Q: What does r²SCAN give for the (001) surface of TiGe in Cmcm (16.5 Å film)?
A: The E_vac − EF is 4.0 eV.

Task: estimate the r2SCAN+SOC result for a neutral Se-on-Mo antisite (site 2 of 3) in TaMo3Se7Te in P3m1 (36-atom cell, from the pure elements) (remark: doubtful: it includes the strain energy of another functional's geometry).
Answer: formation enthalpy 4.8 eV